First-principles data

At the r2SCAN+U level, Rb₂CrO₃ in Cmcm shows a heat of formation of -1.95 eV per atom.

According to r²SCAN, D03 Fe₃Ga has a heat of formation of -0.06 eV per atom.

According to r²SCAN, BiGe4Te5 in R-3m has a heat of formation of 0.01 eV per atom.

At the r2SCAN+U level, SrZnFe(PO4)2 in P-1 shows a heat of formation of -2.55 eV per atom.

According to r2SCAN+rVV10, Ag7Te3Se in Cm has a heat of formation of -0.04 eV per atom.

At the r²SCAN level, BaCaTe4 in P4/nbm shows a heat of formation of -1.32 eV per atom.

According to HSE06+D3, PbCuAsO₄ in P1̄ has a heat of formation of -1.13 eV per atom.

At the r²SCAN level, Zn₃ScGaO₆ in R3m shows a heat of formation of -2.24 eV per atom.

At the r²SCAN level, RbSn₃As₃ in Pnma shows a heat of formation of -0.32 eV per atom.

According to r²SCAN, Rb₂Au₃In in Pmma has a heat of formation of -0.39 eV per atom.

At the r²SCAN level, ScHf₅Si₄ in P4/m shows a heat of formation of -0.82 eV per atom.

At the r²SCAN level, PdAu₄ in C2/m shows a heat of formation of -0.06 eV per atom.